Simulation summary

rev-vdW-DF2 gives the band of the Si-H stretch of SiH bonded to Ge and two Si (one mode per cell) at the reacting site after the step Ge2H6(g) → Ge2H5* + H* (at the two atoms of one dimer (bare Si and bare Ge)) on clean Si(001)-2×1 (2.4 nm² cell) (remark: not checked against measurements; the product may have lower forms) an infrared intensity (per cell, field normal to the surface) of 12 km/mol.
GGA-PBEsol predicts that the band of the Si-O stretch of OH bonded to Si (mixed with the motion of the slab's own bonds; the higher in wavenumber of 2 such; one mode per cell) at the reacting site before the step O-HfCl3* + H2O → O-HfCl2(OH)* + HCl (earlier: HfCl4 binds at O-H and loses Cl as HCl) on OH-terminated α-cristobalite SiO2(101) with 4.9 single Si-OH groups per nm² (supercell cross-section 1.6 nm²) (remark: not checked against measurements; rough, from few k-points) has an infrared intensity (per cell, summed over both in-plane directions) of 140 km/mol.